Simulation summary

1. β-NiMn: r2SCAN total magnetic moment per atom 2.38 Bohr magnetons per atom
2. Ru$_2$PbSrO$_6$ [No. 121], +2.4% equibiaxial strain in (100): vdW-DF-cx total magnetic moment per atom 0.32 Bohr magnetons per atom
3. NbFeSr$_2$O$_6$ [No. 123]: r2SCAN total magnetic moment per atom 0.47 Bohr magnetons per atom
4. Mn$_6$SiGeC$_2$ [No. 123]: PBE total magnetic moment per atom 0.58 Bohr magnetons per atom